Computed values

Crystal & Symmetry & Method & Result \\
\hline
YNi$_{2}$Si & P6$_{3}$/mmc, No. 194 & DFT (r2SCAN) & ε′(633 nm) -3.0; imaginary permittivity ε″ at 633 nm 15 \\
Li$_{5}$NbO$_{5}$ & C2/c, No. 15 & DFT (r2SCAN) & elastic constant C$_{46}$ 14.1 GPa \\